DFT results

NaCl in P63/mmc / r2SCAN meta-GGA / magnetic moment: 0.00 μB per atom
titanium tungsten oxide Ti7W6O30 in P3, #143 / r2SCAN meta-GGA (remark: the magnetic order is undecided) / magnetic moment: 0.04 μB per atom
Tl2SbAsO6 in R3, #146 / r2SCAN+rVV10 / magnetic moment: 0.00 μB per atom
barium strontium oxide BaSr15O16 in Im-3m, #229 / r2SCAN+rVV10 / magnetic moment: 0.00 μB per atom